With r2SCAN meta-GGA, we obtain for Ag4SiO4 in P42/n a C11 of 97.8 GPa, a C12 of 85.9 GPa, a C13 of 64.8 GPa, a C33 of 66.1 GPa, a C44 of 14.9 GPa and a C66 of 22.8 GPa.